Simulation summary

| Crystal | Space group | System | Functional | Remark | Result |
|---|---|---|---|---|---|
| orthorhombic Cu$_2$CdSiSe$_4$ | Ama2 | - | PBEsol+D3 | - | density of states N(E) averaged over approximately E$_F$ ± 0.4 eV 0.354 states/eV per atom |
| triclinic Rh$_4$Pt$_6$NiRu | P$\bar{1}$ | - | HSE06 hybrid DFT | - | density of states N(E) averaged over approximately E$_F$ ± 0.4 eV 0.676 states/eV per atom; spin polarization around the Fermi energy -5.31 %; maximum spin magnetic moment on a single atom 1.831 μB |
| orthorhombic SiCoGe | Pnma | - | N12 | - | density of states N(E) averaged over approximately E$_F$ ± 0.4 eV 0.569 states/eV per atom |
| tetragonal V$_3$Se | I$\bar{4}$2m | uniaxial strain ∥ [001]: +3% | DFT (PBEsol) | - | density of states N(E) averaged over approximately E$_F$ ± 0.4 eV 0.947 states/eV per atom; strain energy per atom 7.796 meV/atom; σ (uniaxial, tension positive) 5.961 GPa |
| orthorhombic GePb$_5$C$_5$Sn | Pmm2 | - | optB88-vdW | - | density of states N(E) averaged over approximately E$_F$ ± 0.4 eV 0.159 states/eV per atom |
| tetragonal YFeZn$_5$ | P4/mmm | - | HSE06 hybrid DFT | not the ground state | density of states N(E) averaged over approximately E$_F$ ± 0.4 eV 0.448 states/eV per atom; maximum spin magnetic moment on a single atom 2.966 μB |
| rhombohedral Ni$_4$In$_3$Sn$_3$Sb$_2$ | R3m | - | DFT-LDA | - | density of states N(E) averaged over approximately E$_F$ ± 0.4 eV 0.417 states/eV per atom |
| rhombohedral Sn$_3$WSe$_8$ | R$\bar{3}$m | - | HSE06 hybrid DFT | doubtful: the average over energy may be far from the value at the Fermi level itself, and can even change the other way | density of states N(E) averaged over approximately E$_F$ ± 0.4 eV 0.293 states/eV per atom |
| trigonal Ti$_5$SSe$_5$Te$_4$ | P3m1 | in the Hf$_5$SSe$_5$Te$_4$ lattice | rev-vdW-DF2 | - | density of states N(E) averaged over approximately E$_F$ ± 0.4 eV 0.650 states/eV per atom |
| HfZrTi2Te8 | P2/m | -2.25% uniaxial strain along [100], other dimensions held | HSE06+D3(BJ) | - | density of states N(E) averaged over approximately E$_F$ ± 0.4 eV 0.249 states/eV per atom |
| rhombohedral Mg$_2$OsGa$_3$ | R$\bar{3}$m | - | BEEF-vdW | - | density of states N(E) averaged over approximately E$_F$ ± 0.4 eV 0.382 states/eV per atom |
| tetragonal Sr$_6$AlGaO$_2$ | I4/mmm | - | HSE06 hybrid DFT | - | density of states N(E) averaged over approximately E$_F$ ± 0.4 eV 0.592 states/eV per atom |
| trigonal Pb$_3$TaHf$_2$O$_9$ | P$\bar{3}$m1 | - | DFT (PBEsol) | - | density of states N(E) averaged over approximately E$_F$ ± 0.4 eV 0.304 states/eV per atom |
| Mg4Hg2STe5 | P3m1 | at 3 GPa | rSCAN | - | density of states N(E) averaged over approximately E$_F$ ± 0.4 eV 0.244 states/eV per atom |
| monoclinic BaSrCu$_3$O$_5$ | C2/m | C2/m site ordering, fraction of unlike pairs = 80% | r2SCAN-L | - | density of states N(E) averaged over approximately E$_F$ ± 0.4 eV 0.271 states/eV per atom |
| orthorhombic AgCu$_2$GaS$_4$ | Pmn2$_1$ | uniaxial strain ∥ [001]: -2% | r2SCAN-L | - | density of states N(E) averaged over approximately E$_F$ ± 0.4 eV 0.704 states/eV per atom |
| MnNi2Bi3S6 | C2/m | - | HSE06 hybrid DFT | - | density of states N(E) averaged over approximately E$_F$ ± 0.4 eV 0.274 states/eV per atom; spin polarization around the Fermi energy 54.39 %; maximum spin magnetic moment on a single atom 3.550 μB |
| Sn2Re2Se5Te3 | P3m1 | at 6 GPa | optB86b-vdW | doubtful: the average over energy may be far from the value at the Fermi level itself, and can even change the other way | density of states N(E) averaged over approximately E$_F$ ± 0.4 eV 0.598 states/eV per atom |
| orthorhombic Rh$_2$Al$_3$In$_3$ | Pmc2$_1$ | - | r2SCAN meta-GGA | - | density of states N(E) averaged over approximately E$_F$ ± 0.4 eV 0.337 states/eV per atom |
| orthorhombic SrCu$_2$O$_3$ | Pmmn | at 5 GPa | HSE06 hybrid DFT | - | density of states N(E) averaged over approximately E$_F$ ± 0.4 eV 0.200 states/eV per atom |
| rhombohedral Ta$_4$MoSSe$_9$ | R3m | (0001) in-plane biaxial strain of +2.4%, no out-of-plane cell relaxation | rev-vdW-DF2 | - | density of states N(E) averaged over approximately E$_F$ ± 0.4 eV 0.557 states/eV per atom |
| cubic Hf$_3$NbAl$_{12}$ | Im$\bar{3}$m | - | HSE06 hybrid DFT | - | density of states N(E) averaged over approximately E$_F$ ± 0.4 eV 0.415 states/eV per atom |
| tetragonal Pt$_4$Ag$_2$InGa | P4/mmm | (001) in-plane biaxial strain of +2%, no out-of-plane cell relaxation | r2SCAN meta-GGA | - | density of states N(E) averaged over approximately E$_F$ ± 0.4 eV 0.279 states/eV per atom; average in-plane stress (σ$_{xx}$ + σ$_{yy}$)/2 (tensile > 0) 6.398 GPa |
| orthorhombic MnFePtNi | Imm2 | - | DFT (PBEsol) | - | density of states N(E) averaged over approximately E$_F$ ± 0.4 eV 1.297 states/eV per atom; Voigt–Reuss–Hill shear modulus 100.1 GPa; Young's modulus (Voigt–Reuss–Hill average) 253.5 GPa; maximum spin magnetic moment on a single atom 2.718 μB; Poisson's ratio ν$_H$ in the Hill approximation 0.266; longitudinal acoustic velocity (polycrystalline average) 5.005 km s⁻¹ |
| tetragonal MgScRhPt | P4/nmm | - | HSE12s | - | density of states N(E) averaged over approximately E$_F$ ± 0.4 eV 0.306 states/eV per atom |
| Cd4Cu2S5O | C2/m | at 10 GPa | DFT (PBEsol) | - | density of states N(E) averaged over approximately E$_F$ ± 0.4 eV 0.266 states/eV per atom |
| orthorhombic Fe$_2$AlGe | Fmm2 | ferromagnetically ordered | BEEF-vdW | - | density of states N(E) averaged over approximately E$_F$ ± 0.4 eV 0.898 states/eV per atom; maximum spin magnetic moment on a single atom 0.097 μB |
| trigonal Ta$_2$Mo$_2$S$_7$Te | P3m1 | uniaxial strain ∥ [1$\bar{1}$00]: -1% | rev-vdW-DF2 | - | density of states N(E) averaged over approximately E$_F$ ± 0.4 eV 0.375 states/eV per atom; strain energy per atom 1.104 meV/atom; σ (uniaxial, tension positive) -1.760 GPa |
| tetragonal Mo$_4$Ru$_2$NiAl$_9$ | P4mm | in the Ti$_4$Ru$_2$NiAl$_9$ lattice | r2SCAN meta-GGA | - | density of states N(E) averaged over approximately E$_F$ ± 0.4 eV 0.785 states/eV per atom |
| monoclinic TaNb$_2$Ni$_2$Al$_7$ | Cm | +3% strain along the [010] axis, no transverse cell relaxation | BEEF-vdW | - | density of states N(E) averaged over approximately E$_F$ ± 0.4 eV 0.658 states/eV per atom; strain energy per atom 11.14 meV/atom; σ (uniaxial, tension positive) 7.656 GPa |
| monoclinic Sn$_2$MnTe$_4$ | C2/m | moments aligned ↑↑↓ | DFT (PBEsol) | - | density of states N(E) averaged over approximately E$_F$ ± 0.4 eV 0.451 states/eV per atom; spin polarization around the Fermi energy 4.22 %; maximum spin magnetic moment on a single atom 3.536 μB; energy relative to the ferromagnetically initialized state -12.62 meV per Mn atom |
| orthorhombic InSnBi | Pnma | - | TM | - | density of states N(E) averaged over approximately E$_F$ ± 0.4 eV 0.542 states/eV per atom |